Simulation summary

[r²SCAN on HSE06 geometries] Si, Mo_Si, charge -1, spin 1/2, about D2d symmetry, nucleus: Si with 4 Si at 2.36 Å, 6.67 Å from the atom with the most spin, mean of 8 alike: spin-up minus spin-down electron count in the atom's Voronoi cell = -0.001 electrons